monoclinic zirconium dioxide, F-for-O substitution, charge 0, spin 1/2, on the O site with 3 Zr at a mean 2.09 Å, about C1 symmetry, nucleus: Zr with 7 O at 2.06 to 2.29 Å, 5.73 Å from the atom with the most spin by PBEsol on HSE06 geometries -> Voronoi spin population of the atom 0.014 electrons
silicon-I, pair made of N at a substitutional site and Au at a substitutional site, charge -1, spin 1/2, about Cs symmetry, nucleus: Si with 4 Si at 2.36 to 2.37 Å, 5.9 Å from the atom with the most spin, mean of 2 alike by r2SCAN on HSE06 geometries -> Voronoi spin population of the atom 0.035 electrons
beta-Si3N4 (space group P63/m), P on N's site, charge -1, spin 1/2, on the N site with 3 Si at a mean 1.74 Å, about C1 symmetry, nucleus: P with 3 Si at 2.08 to 2.18 Å, part of the defect, 2.18 Å from the atom with the most spin by PBEsol on HSE06 geometries (remark: this charge is never the stable one) -> Voronoi spin population of the atom 0.007 electrons
4H-silicon carbide, pair made of an O interstitial and a F-for-C substitution, 4H polytype, charge 0, spin 1/2, on the quasi-cubic site of C, about Cs symmetry, nucleus: Si with 4 C at 1.87 to 1.90 Å, 3.06 Å from the atom with the most spin by HSE (remark: probably depends on the cell's size) -> Voronoi spin population of the atom 0.026 electrons, atomic s spin population ρ_s (PAW sphere) 0.003 electrons, p-orbital spin population in the atom's PAW sphere 0.005 electrons, N_d↑ − N_d↓ in the atom's PAW sphere 0.003 electrons
carbon (space group Fd-3m, No. 227), pair made of a C vacancy and B at a substitutional site, charge 0, spin 1/2, about Cs symmetry, nucleus: C with 4 C at 1.50 to 1.56 Å, 1.5 Å from the atom with the most spin, mean of 2 alike by r2SCAN on HSE06 geometries (remark: may be spin-contaminated) -> Voronoi spin population of the atom -0.006 electrons
quartz (silicon dioxide) (space group P3221, No. 154), pair made of a P-for-Si substitution and a N-for-O substitution, charge +1, spin 1/2, about C1 symmetry, nucleus: Si with 3 O at 1.60 Å and 1 N at 1.75 Å, 1.75 Å from the atom with the most spin by DD-PBE0 on HSE06 geometries -> Voronoi spin population of the atom 0.000 electrons
Si2N2O (space group Cmc21), O on N's site, charge -2, spin 1/2, about C1 symmetry, nucleus: Si with 2 O at 1.66 to 1.78 Å and 2 N at 1.80 to 1.82 Å, with the most spin by DD-PBE0 on HSE06 geometries (remark: this charge is never the stable one) -> Voronoi spin population of the atom 0.279 electrons
zinc blende Si0.5Ge0.5 (space group F-43m, No. 216), native Ge interstitial, an ordered alloy, charge +1, spin 1/2, about Cs symmetry, nucleus: Si with 4 Ge at 2.40 to 2.41 Å, 4.58 Å from the atom with the most spin, mean of 2 alike by PBEsol on HSE06 geometries (remark: this charge is never the stable one) -> Voronoi spin population of the atom 0.024 electrons
monoclinic hafnia, W-for-Hf substitution, charge -2, spin 1, about C1 symmetry, nucleus: Hf with 7 O at 2.04 to 2.32 Å, 2.87 Å from the atom with the most spin by HSE (remark: this charge is never the stable one) -> Voronoi spin population of the atom -0.069 electrons, atomic s spin population ρ_s (PAW sphere) -0.001 electrons, p-orbital spin population in the atom's PAW sphere -0.001 electrons, N_d↑ − N_d↓ in the atom's PAW sphere -0.055 electrons
w-aluminum nitride, Cl-for-N substitution, charge -1, spin 1/2, about Cs symmetry, nucleus: Al with 4 N at 1.92 to 2.03 Å, 2.69 Å from the atom with the most spin by r2SCAN on HSE06 geometries -> Voronoi spin population of the atom -0.017 electrons
rutile TiO2 (space group P42/mnm), Al on Ti's site, charge +1, spin 1, about Cs symmetry, nucleus: Al with 6 O at 1.87 to 1.95 Å, part of the defect, 1.95 Å from the atom with the most spin by HSE -> Voronoi spin population of the atom -0.013 electrons, atomic s spin population ρ_s (PAW sphere) -0.005 electrons, p-orbital spin population in the atom's PAW sphere -0.008 electrons, N_d↑ − N_d↓ in the atom's PAW sphere -0.003 electrons
wurtzite gallium(III) nitride (space group P63mc, No. 186), pair made of a N monovacancy and a Ga monovacancy, charge +3, spin 3/2, about Cs symmetry, nucleus: Ga with 4 N at 1.93 to 1.94 Å, 1.94 Å from the atom with the most spin, mean of 2 alike, the lower in isotropic coupling's size of 2 such by r2SCAN on HSE06 geometries (remark: a state with opposed spins is lower; the ground state is unsure) -> Voronoi spin population of the atom -0.003 electrons